According to rev-vdW-DF2//r2SCAN+rVV10, the reaction O-H* + Si2Cl6 + H2O → O-Si(SiCl3)Cl2* + HCl + H2O (first ligand exchange; SiCl3 = trichlorosilyl) on α-cristobalite SiO2(101) slab with 4.9 single Si–OH groups per square nanometer of surface (simulation box cross-sectional area: 1.63 nm2) (remark: r2SCAN+rVV10 missed its lab check on barriers) has an activation energy E_a measured from the adsorbed state of 0.53 eV, a saddle-point energy relative to the reactant asymptote of -0.74 eV, a reverse barrier from the adsorbed products of 0.67 eV and a maximum rise in energy from any state to a later one on the full reaction and desorption profile of 0.94 eV.